Computed values

DFT (r2SCAN) predicts that the (10-1) surface of Ir4Si5 [P21/m] has a vacuum work function of 4.68 eV. DFT (r2SCAN) gives the (310) surface plane of Y₅ZnSb₄ [I4/m] a vacuum work function of 3.87 eV.